[r²SCAN+SOC] V3TiC2Ge2 [P3m1] (remark: doubtful): average DOS within approximately ±0.2 eV of the Fermi level = 0.578 states/eV per atom